Computed values

Task: estimate the GGA-PBE result for the (100) surface of ThCr2Si2-type BaPd2As2 (6.8 Å thick film).
Answer: mean nearest-neighbour distance 2.682 angstrom, extent of the slab's atomic coordinates along the surface normal 4.668 angstrom and smallest interatomic separation 2.478 angstrom

Q: What does GFN1-xTB (tight binding) give for a Sn substitutional on Ge in GeSi5 (No. 2) (1 out of 4)?
A: The computed largest energy gap near the Fermi level is 0.338 eV and the computed E_gap (HOMO-LUMO) is 0.338 eV.

Q: What does GGA-PBEsol give for a neutral Cu vacancy (site 2 of 2) in Cu3NbSe2S2 (No. 35) (32-atom simulation cell, with respect to the elemental phases)?
A: The formation energy E_f is 1.2 eV.

Task: estimate the PBE+D3 result for the (010) surface of Al3AsSb2 (Imm2) (12.7 Å film).
Answer: computed minimum vertical band gap 1.125 eV

Q: What does GGA-PBEsol give for the (100) surface of ordered Ga0.5Al0.5As (No. 31) (6.0 Å thick film)?
A: The surface formation energy is 0.8 J/m².

Task: estimate the PBE+D3(BJ) result for the (11-20) surface of InGaZnO4 (R3m) (8.3 Å film).
Answer: electron affinity (EA) 4.6 eV

Task: estimate the HSE06@PBE result for the (11-20) surface of ordered GeS0.5Te0.5 (No. 160) (8.0 Å thick film).
Answer: ionization potential (IP) 5.0 eV

Task: estimate the DFT-LDA result for a neutral O vacancy (site 1 of 3) in Ba2In2O5 (Ima2) (36-atom cell, from the pure elements) (remark: doubtful: it includes the strain energy of another functional's geometry).
Answer: formation energy E_f 3.9 eV

Task: estimate the GGA-PBEsol result for the (010) surface of CoNiCu (No. 44) (5.3 Å thick film).
Answer: electron work function 4.9 eV

Task: estimate the r2SCAN meta-GGA result for SrHfSi3O9 (No. 188).
Answer: atomic volume 14 A^3/atom

Q: What does DFT-LDA give for the (110) surface of TiMnGa2 (No. 47) (8.8 Å thick film)?
A: The density of states N(E) averaged over approximately E_F ± 0.2 eV is 0.900 states/eV per atom, the spin polarization near E_F is -6.69 % and the maximum spin magnetic moment on a single atom is 2.748 Bohr magnetons.

Task: estimate the GGA-PBE result for CdZnNb2O7 (C2).
Answer: theoretical density 4.809 g/cm^3, mean nearest-neighbour distance 1.915 angstrom, unit-cell parameter a 6.620 angstrom, b-axis lattice constant 9.290 angstrom, unit cell dimension c 5.419 angstrom and conventional unit cell angle β 99.79 deg

Q: What does GGA-PBE give for a neutral Se vacancy in Hg3Zn3Se3Te2S (No. 157) (36-atom simulation cell, with respect to the elemental phases)?
A: The formation energy E_f is 1.2 eV.

Task: estimate the GGA-PBEsol result for Pb substituting for Ga in Li2AuGa (F-43m) (25% Pb).
Answer: unit-cell parameter a 6.284 angstrom, average distance from the impurity site to the 8 nearest atoms 2.856 angstrom and relative change in volume per atom 5.495 %

In experiments on bulk CsBr (Pm-3m), the band gap is 7.3 eV.
Task: estimate the PBE+D3(BJ) result for the (110) surface of B2 cesium bromide (9.0 Å thick film).
Answer: computed electronic band gap 4.0 eV

Task: estimate the GGA-PBE result for a neutral Y-on-Li antisite (site 3 of 4) in Li6LaYBi4 (P2/m) (24-atom cell).
Answer: mean outward NN displacement Δr around the defect 0.054 angstrom and maximum host-atom displacement 0.195 angstrom

Q: What does GGA-PBE give for a neutral Cl vacancy in a sheet of cadmium(II) chloride (CdCl2) (periodic cell with 36 atoms)?
A: The thickness t measured between outermost atomic centres is 3.047 angstrom, the mean outward NN displacement Δr around the defect is -0.022 angstrom and the maximum host-atom displacement is 0.162 angstrom.

Q: What does PW91 give for the (001) surface of Ni2Cu3 (No. 12) (15.9 Å thick film) (remark: doubtful: it includes the strain energy of another functional's geometry)?
A: The surface formation energy is 2.5 J/m².

Task: estimate the GGA-PBEsol result for the (11-20) surface of Cd2NF (No. 166) (6.9 Å thick film).
Answer: surface formation energy 1.0 J/m²

Task: estimate the GGA-PBE result for the (110) surface of Heusler LiAg2Sn (4.6 Å thick film) (remark: doubtful: it includes the strain energy of another functional's geometry).
Answer: surface formation energy 0.6 J/m²

Task: estimate the PBE+D3(BJ) result for neutral antisite Se on the S sublattice in TaWSSe3 (No. 156) (periodic cell with 24 atoms).
Answer: density of states N(E) averaged over approximately E_F ± 0.4 eV 0.360 states/eV per atom

Q: What does r2SCAN meta-GGA give for the (100) surface of La2Rh2Cd (P4/mbm) (11.4 Å film)?
A: The electron work function is 2.5 eV.

Q: What does GGA-PBE give for a Se substitutional on Br in Be2YN2Br (No. 187) (1 out of 4)?
A: The ΔE_sub is 0.6 eV.

In experiments on SiO2 (P41212), the formation enthalpy is -907.8 kJ/mol (alpha cristobalite, 298 K).
Q: What does PBE+D3 give for α-cristobalite SiO2 (P41212) (remark: doubtful: it includes the strain energy of another functional's geometry)?
A: The formation energy per atom is -2.9 eV atom⁻¹.

Task: estimate the MACE-MPA-0 (machine-learned potential) result for ordered TaW0.5Mo0.5 (No. 12).
Answer: G_VRH 89.58 GPa, Young's modulus E in the Hill approximation 242.6 GPa and Poisson's ratio (Hill) 0.354

Task: estimate the DFT-LDA result for the (11-20) surface of Sc3AlN4 (R-3m) (7.8 Å film).
Answer: electron affinity (EA) 3.2 eV

Task: estimate the r2SCAN meta-GGA result for the (10-10) surface of Pd2Si (P-62m) (5.6 Å film) (remark: doubtful: it includes the strain energy of another functional's geometry).
Answer: surface formation energy 1.6 J/m²

Task: estimate the GGA-PBE result for Pb substituting for Li (6-fold site) in Li2NbSbO6 (R3) (1 in 8).
Answer: unit-cell parameter a 5.324 angstrom, unit cell dimension c 13.89 angstrom, average distance from the impurity site to the 6 nearest atoms 2.519 angstrom and relative change in volume per atom 6.040 %

Task: estimate the AM05 result for an I substitutional on S in O3-type sodium chromium disulfide (1 out of 14).
Answer: net spin magnetization integrated over the cell 22 Bohr magnetons and maximum spin magnetic moment on a single atom 3.291 Bohr magnetons

Task: estimate the PET-OMat-S (machine-learned potential) result for the (11-20) surface of CoCuSn2 (P-3m1) (4.0 Å film).
Answer: surface formation energy 1.0 J/m²

Task: estimate the GGA-PBEsol result for a neutral Ge vacancy in a sheet of GeSb2SeTe3 (periodic cell with 28 atoms) (remark: doubtful).
Answer: net spin magnetization integrated over the cell 0.185 Bohr magnetons and maximum spin magnetic moment on a single atom 0.017 Bohr magnetons

Task: estimate the PBE+D3(BJ) result for a neutral As vacancy (next to 3 Ga and 1 In) in InGa2AlAs4 (No. 6) (32-atom simulation cell, with respect to the elemental phases) (remark: doubtful: it includes the strain energy of another functional's geometry).
Answer: formation energy E_f 2.6 eV